* rhombohedral La2CdMoO6 (R-3), -1% (0001) biaxial strain: PBEsol lattice strain Δd/d_0 of the (0001) planes 1.066 %
* Hf3Zr2S5Te5 (P3m1), +1.5% biaxial strain in the (0001) plane: r2SCAN+D3(BJ) lattice strain Δd/d_0 of the (0001) planes -0.866 %